DFT results

| compound | space group | system | theory | remark | energy of substitution [eV] |
|---|---|---|---|---|---|
| AgHg2AlSe4 | I-42m | In substituting for Hg, 1 in 8 | DFT (PBEsol) | - | -0.16 |
| CdAl2Te4 | P-42m | Zn substituting for Al, 1 in 8 | rev-vdW-DF2 | doubtful: it includes the strain energy of another functional's geometry | 0.85 |
| alpha-PbO2-type MgF2 | - | silver atom occupying a magnesium lattice site (AgMg), 1/8 substitution | optPBE-vdW | doubtful: it includes the strain energy of another functional's geometry | 8.25 |
| delta′-Ti2N | - | silver atom occupying a titanium lattice site (AgTi), 1/20 substitution | r2SCAN+rVV10+SOC | doubtful: it includes the strain energy of another functional's geometry | 3.79 |
| LaCo2BP | I4mm | yttrium atom occupying a lanthanum lattice site (YLa), 1/5 substitution | PET-OMat-S (machine-learned potential) | - | 0.05 |
| PdCuZnAl | P4mm | lithium atom occupying a zinc lattice site (LiZn), 1/8 substitution | MACE-MPA-0 (machine-learned potential) | - | -0.26 |
| Ru2B3 | P63/mmc | bromine atom occupying a boron lattice site (BrB) (6-fold site), 1/24 substitution | PET-MAD-S 1.6 (machine-learned potential) | - | 6.35 |
| Mn3N2 | P4/mmm | Ge substituting for Mn (5-fold site), 1 in 24 | DFT (r2SCAN) | - | 3.19 |
| Ni2AgIn | P-3m1 | magnesium atom occupying an indium lattice site (MgIn) (6-fold site), 1/9 substitution | DFT (PBEsol) | - | 0.31 |
| ordered Ga0.75Al0.25N | R3m | sulfur atom occupying a nitrogen lattice site (SN) (site 4 of 4), 1/16 substitution | DFT (r2SCAN) | - | 2.93 |
| Cs2PdI2Cl4 | I4/mmm | strontium atom occupying a cesium lattice site (SrCs), 1/8 substitution | hybrid DFT (HSE06) | doubtful: it includes the strain energy of another functional's geometry | -1.16 |
| PdAg5 | Cmmm | gold atom occupying a palladium lattice site (AuPd), 1/6 substitution | MS-B86bl | doubtful: it includes the strain energy of another functional's geometry | 0.03 |
| LaAuO3 | P21/m | magnesium atom occupying a gold lattice site (MgAu), 1/6 substitution | hybrid DFT (HSE06) | doubtful: it includes the strain energy of another functional's geometry | -2.70 |
| luzonite Cu3AsS4 | - | phosphorus atom occupying an arsenic lattice site (PAs), 1/4 substitution | DFT (PBEsol) | - | -0.55 |
| Bi2Al4O9 | Pbam | antimony atom occupying a bismuth lattice site (SbBi), 1/4 substitution | DFT (r2SCAN) | - | -0.21 |
| Ti6PdIn | Pm-3 | gold atom occupying a palladium lattice site (AuPd), 1/4 substitution | r2SCAN+rVV10 | - | -0.29 |
| Ca3RhZn3 | P-1 | lanthanum atom occupying a calcium lattice site (LaCa) (8-fold site), 1/12 substitution | DFT (r2SCAN) | doubtful: it includes the strain energy of another functional's geometry | -0.42 |
| CaCu4In | F-43m | zirconium atom occupying a calcium lattice site (ZrCa), 1/4 substitution | DFT (PBEsol) | - | -0.30 |
| Ba2MgAu4Ge3 | C222 | As substituting for Ge (5-fold site), 1 in 9 | hybrid DFT (HSE06) | doubtful: it includes the strain energy of another functional's geometry | -0.49 |
| double perovskite Ca2ScSbO6 | - | tin atom occupying an antimony lattice site (SnSb), 1/4 substitution | DFT (PBEsol) | - | 1.88 |
| ordered Ga0.625Al0.375P0.375As0.625 | P3m1 | silicon atom occupying a gallium lattice site (SiGa) (site 1 of 5), 1/15 substitution | DFT (r2SCAN) | - | 1.74 |
| InGa2TeSe2 | P3m1 | sulfur atom occupying a tellurium lattice site (STe) (site 2 of 2), 1/8 substitution | PBEsol+D3(BJ) | doubtful: it includes the strain energy of another functional's geometry | -0.89 |
| Y2CS | P63/mmc | silicon atom occupying a carbon lattice site (SiC), 1/8 substitution | PET-MAD-S 1.6 (machine-learned potential) | - | 1.12 |
| Sn2Si9C | P3m1 | gallium atom occupying a silicon lattice site (GaSi) (site 6 of 9), 1/27 substitution | hybrid DFT (HSE06) | - | 0.14 |